DFT results

Sb for Si in the film (site 1, with 2 Ti and 4 Si as neighbours) at a contact of amorphous Ti0.50Si0.50 on Si, wide sample 4 by PET-MAD (a learned potential, unrelaxed) => bulk-to-site segregation energy 0.0672 eV
substitutional S at Ge site 8, coordinated by 9 Ti, on the amorphous side of the Ti0.62(Si,Ge)0.38/Si0.5Ge0.5 interface (sample 3) by HSE06 + SOC => bulk-to-site segregation energy -3.05 eV, ΔΦBn -0.0841 eV
B-for-Si substitution on the amorphous side of the Ti0.33(Si,Ge)0.67/Si0.5Ge0.5 junction (sample 2, site 6, local environment: 6 Ti, 1 Ge, 1 Si) by PET-MAD (a learned potential, unrelaxed) => bulk-to-site segregation energy -0.154 eV
S in a void of the film (site 1, with 1 Ti and 5 Si as neighbours) at a contact of amorphous Ti0.50Si0.50 on Si, wide sample 4 by PET-MAD (a learned potential, unrelaxed) => bulk-to-site segregation energy -0.00315 eV
antimony migrating along the Si(0)-Si(III)-O linkage at the interface between (111) silicon and SiO2 (model B, entry 13, 2.38 Å Si-Si bond, 130° Si-O-Si angle) by hybrid DFT (HSE06) => form. energy w.r.t. the atom in c-Si 1.32 eV, reaction energy ΔE for the diffusion step 3.71 eV, activation energy for migration 4.80 eV
oxygen on a +6.5% strained rhenium (0001) surface with a layer of titanium just beneath the top atomic layer by PET-MAD (a learned potential) => O chemisorption energy at 1/4 ML -5.40 eV, incremental adsorption energy of O from 1/4 to 1/2 ML coverage -4.83 eV, ΔE_ads(O, 1/2 → 1 ML) -3.49 eV, O–surface stretching frequency at 1/4 ML 452 cm^-1
C in a void of the film (site 3, with 3 Ti and 3 Si as neighbours) at a contact of amorphous Ti0.50Si0.50 on Si, sample 17 by DFT (r2SCAN) => change in volume relative to the undoped structure 0.211 Å3, energy retained once the dopant has been removed 0.00030 eV, magnitude of the residual volume change after removing the dopant 0.043 Å3
a Σ17(530) grain boundary in Mo, second form, with B in hole 1 and B in hole 3 by PET-MAD (a learned potential) => segregation energy per point defect -2.45 eV, grain-boundary energy γGB -0.751 J/m², grain boundary excess volume 0.570 angstrom
O/Al(111) (ε = -3%) by the mean of r²SCAN and BEEF-vdW => O chemisorption energy at 1/4 ML -4.37 eV, incremental adsorption energy of O from 1/4 to 1/2 ML coverage -4.50 eV, ΔE_ads(O, 1/2 → 1 ML) -4.85 eV, adsorbate-induced work function change at 1/4 ML 0.06 eV, O–surface stretching frequency at 1/4 ML 404 cm^-1, energy to exchange the top two layers with adsorbed oxygen 0.00 eV per atom
atomic oxygen on the Re–Re–V(110) surface strained by +5.5% by r²SCAN (our DFT code, free layers: 2, layers: 4, spin orbit: False) => O chemisorption energy at 1/4 ML -4.02 eV, incremental adsorption energy of O from 1/4 to 1/2 ML coverage -3.77 eV
Si hopping along Si⁰-Si³⁺-O at a Si(111)/SiO2 interface, model A (entry 12: Si-Si 2.39 Å, Si-O-Si 133°) by PET-MAD (a learned potential) => form. energy w.r.t. the atom in c-Si 3.97 eV, activation energy for migration 0.205 eV
Sn for Si in the film (site 8, with 8 Ti and 1 Si as neighbours) at a contact of amorphous Ti0.62Si0.38 on Si, sample 2 by r²SCAN (VASP, relaxed) => bulk-to-site segregation energy 0.785 eV, ΔΦBn 0.0411 eV, change in volume relative to the undoped structure 4.58 Å3